Simulation summary

## clean Ru(0001) surface, inhibitor layer of 1,2-ethanedithiol (bound by ethanedithiol → C2H5S2* + ½ H2), simulation cell cross-section 1.57 nm²
r2SCAN+rVV10 results
remark: this method missed its lab check on layers' densities and losses
saturation uptake per unit area, until sites run out or further molecules gain over 2.0 eV less than the first: 3.2 molecules per nm²

## bare NiSi(010), in the setting Pnma, whose b is the shortest axis, inhibitor layer of aniline (bound by aniline → C6H6N* + H*), 1.13 nm² cell
rev-vdW-DF2//r2SCAN+rVV10 results
remark: r2SCAN+rVV10 missed its lab check on layers' densities and losses; the slab has a lower form
saturation uptake per unit area, until sites run out or further molecules gain over 1.0 eV less than the first: 3.5 molecules per nm²

## a-HfO2 (6.7 OH/nm²), inhibitor layer of butylphosphonic acid (bound by BuPO3H2 + OH* → PC4H10O3* + H2O), simulation cell cross-section 1.19 nm²
r2SCAN+rVV10 results
remark: this method missed its lab check on layers' densities and losses; one patch of a glass that a learned potential made; sensitive to the site; some protons have moved
saturation uptake per unit area, until sites run out or further molecules gain over 1.2 eV less than the first: 3.3 molecules per nm²

## bare W(110), inhibitor layer of 1-octanethiol (bound by OctSH → C8H17S* + ½ H2), 1.48 nm² cell
optB88-vdW//r2SCAN+rVV10 results
remark: r2SCAN+rVV10 missed its lab check on layers' densities and losses
saturation uptake per unit area, until sites run out or further molecules gain over 2.0 eV less than the first: 6.1 molecules per nm²

## Ge(100)-(2×1) with H-Ge-Ge-H surface dimers (one H per dimer atom), inhibitor layer of (dimethylamino)trimethylsilane (bound by SiMe3(NMe2) + H* → SiC3H9* + C2H7N), simulation cell cross-section 1.28 nm²
rev-vdW-DF2//r2SCAN+rVV10 results
remark: r2SCAN+rVV10 missed its lab check on layers' densities and losses; the full layer is unfavourable at 200 °C and 100 Pa; this layer may not form
saturation uptake per unit area, until sites run out or further molecules gain over 0.5 eV less than the first: 2.3 molecules per nm²

## clean Cu(111) surface, inhibitor layer of FC6H4NH2 (bound by FC6H4NH2 → C6H5NF* + ½ H2), simulation cell cross-section 1.48 nm²
r2SCAN+rVV10 results
remark: this method missed its lab check on layers' densities and losses; the full layer is unfavourable at 200 °C and 100 Pa
saturation uptake per unit area, until sites run out or further molecules gain over 0.5 eV less than the first: 5.4 molecules per nm²

## a-SiO2 (4.1 OH/nm²), inhibitor layer of CF3C2H4SH (bound by CF3C2H4SH + OH* → C3H4SF3* + H2O), simulation cell cross-section 1.45 nm²
optB88-vdW//r2SCAN+rVV10 results
remark: r2SCAN+rVV10 missed its lab check on layers' densities and losses; one patch of a glass that a learned potential made; the full layer is unfavourable at 200 °C and 100 Pa; the slab has a lower form; this layer may not form
saturation uptake per unit area, until sites run out or further molecules gain over 0.6 eV less than the first: 3.4 molecules per nm²

## amorphous Al2O3 with 7.2 OH per nm², inhibitor layer of ethanethiol (bound by EtSH + OH* → C2H5S* + H2O), 1.11 nm² cell
r2SCAN+rVV10 results
remark: this method missed its lab check on layers' densities and losses; one patch of a glass that a learned potential made; the full layer is unfavourable at 200 °C and 100 Pa; the slab has a lower form
saturation uptake per unit area, until sites run out or further molecules gain over 0.5 eV less than the first: 4.5 molecules per nm²

## wurtzite ZnO(0001) surface hydroxylated with 5.6 OH/nm² at bridging sites, inhibitor layer of butanethiol (bound by BuSH + OH* → C4H9S* + H2O), simulation cell cross-section 1.44 nm²
HSE06-D3(BJ)//r2SCAN+rVV10 results
remark: r2SCAN+rVV10 missed its lab check on layers' densities and losses
saturation uptake per unit area, until sites run out or further molecules gain over 1.0 eV less than the first: 5.5 molecules per nm²

## clean Mo(110) surface, inhibitor layer of (dimethylamino)trimethylsilane (bound by SiMe3(NMe2) → SiC5H14N* + ½ H2), simulation cell cross-section 1.54 nm²
optB88-vdW//r2SCAN+rVV10 results
remark: r2SCAN+rVV10 missed its lab check on layers' densities and losses
saturation uptake per unit area, until sites run out or further molecules gain over 1.1 eV less than the first: 2.6 molecules per nm²

## amorphous Si3N4 with surface densities of 4.3 NH2 and 4.3 NH per nm², inhibitor layer of pyrrole (bound by pyrrole → C4H4N* + H*, opening a bond of the surface), simulation cell cross-section 1.16 nm²
optB88-vdW//r2SCAN+rVV10 results
remark: r2SCAN+rVV10 missed its lab check on layers' densities and losses; one more molecule would fit; one patch of a glass that a learned potential made; sensitive to the site; the slab has a lower form; this layer may not form
saturation uptake per unit area, until sites run out or further molecules gain over 1.4 eV less than the first: 1.7 molecules per nm²

## amorphous WO3 slab with a surface OH density of 4.1 per nm², modeling the native oxide on tungsten, inhibitor layer of ethanol (bound by EtOH + OH* → C2H5O* + H2O), simulation cell cross-section 1.46 nm²
rev-vdW-DF2//r2SCAN+rVV10 results
remark: r2SCAN+rVV10 missed its lab check on layers' densities and losses; another form might fill its gaps; one patch of a glass that a learned potential made; this layer may not form
saturation uptake per unit area, until sites run out or further molecules gain over 0.5 eV less than the first: 3.4 molecules per nm²

## a-Ta2O5 (4.7 OH/nm²), inhibitor layer of pyridine (bound by pyridine → pyridine*), simulation cell cross-section 1.27 nm²
optB88-vdW//r2SCAN+rVV10 results
remark: r2SCAN+rVV10 missed its lab check on layers' densities and losses; one more molecule would fit; one patch of a glass that a learned potential made; the slab has a lower form
saturation uptake per unit area, until sites run out or further molecules gain over 0.5 eV less than the first: 1.6 molecules per nm²

## amorphous MoO3 surface bearing 4.1 OH groups per square nanometer, a model of the native oxide on Mo metal, inhibitor layer of pyridine (bound by pyridine → C5H4N* + H*), simulation cell cross-section 1.46 nm²
optB88-vdW//r2SCAN+rVV10 results
remark: r2SCAN+rVV10 missed its lab check on layers' densities and losses; its electronic state is in doubt; not fully relaxed; one more molecule would fit; one patch of a glass that a learned potential made; sensitive to the site; some protons have moved; this layer may not form
saturation uptake per unit area, until sites run out or further molecules gain over 1.0 eV less than the first: 1.4 molecules per nm²

## clean TiN(100), inhibitor layer of methanethiol (bound by MeSH → CH3S* + ½ H2), simulation cell cross-section 1.78 nm²
r2SCAN+rVV10 results
remark: this method missed its lab check on layers' densities and losses; its electronic state is in doubt
saturation uptake per unit area, until sites run out or further molecules gain over 0.9 eV less than the first: 6.2 molecules per nm²

## bare NiAl(110), inhibitor layer of aniline (bound by aniline → C6H6N* + ½ H2), 0.92 nm² cell
RPBE//r2SCAN+rVV10 results
remark: r2SCAN+rVV10 missed its lab check on layers' densities and losses
saturation uptake per unit area, until sites run out or further molecules gain over 0.5 eV less than the first: 4.3 molecules per nm²